| Crystal | Case | Functional | Remark | Result |
|---|---|---|---|---|
| a Si dangling bond (backed by two Si and one Ge) with added F near the interface of SiO2 on Si0.5Ge0.5(001) strained to Si | 0.8 Å into the Si0.5Ge0.5 from interface 2 | HISS | one site in one model; the site was built around H, so may be tight; a lower structure may be missing; not checked against measurements | binding energy E$_b$ referenced to an isolated F atom, positive for a bound state, with the defect charge unchanged at 0 5.64 eV; energy released on binding a free F atom when E$_F$ lies at the top of the Si$_{0.5}$Ge$_{0.5}$ valence band 5.64 eV; energy released on binding a free F atom with the Fermi level in the middle of the Si$_{0.5}$Ge$_{0.5}$ band gap 5.64 eV; F binding energy relative to the gas-phase atom (positive when bound, electron chemical potential at the Si$_{0.5}$Ge$_{0.5}$ CBM) 5.38 eV |
| clean Ni(111) surface | surface Ni atom (bonded to 9 Ni, and to S of the adsorbate; 0.1 Å above the adsorbate-free surface's top heavy atom; one of 2 alike) beside reacted EtSH (split into C2H5S (on Ni) and H (on Ni)), surface concentration Γ = 1.20 nm⁻² | RPBE ΔSCF on r²SCAN+rVV10 geometries | its lab check passed, but had no case like this; other products may be lower; about the mean of a spin-split line | binding energy offset of the nickel 2p3/2 photoemission peak from the substrate's own peak -0.05 eV |